Simulation summary

crystal, method, energy relative to the P6422 structure [meV/atom]
stishovite (SiO2), BKS (force field), -62.14